Computed values

Compound	Case	Method	Remark	O 1s core ionization energy (relative to the vacuum level of the surface with no adsorbate, calibrated using one experimental peak) [eV]	O 1s binding energy shift relative to the substrate peak [eV]	O 1s XPS shift due to initial-state effects, measured from the substrate's own peak [eV]	Relaxation contribution to the O 1s chemical shift with respect to the substrate peak [eV]
amorphous SiO2 with 4.1 Si-CH3 groups/nm²	O atom (bonded to C and Hf, and to Si of the surface) of intact adsorbed Hf(OMe)4, coverage 0.69 per nm²	r2SCAN ΔSCF on r2SCAN+rVV10 geometries	its lab check passed, but had no case like this; one small patch, and a learned potential made the glass	537.80	0.47	0.83	-0.36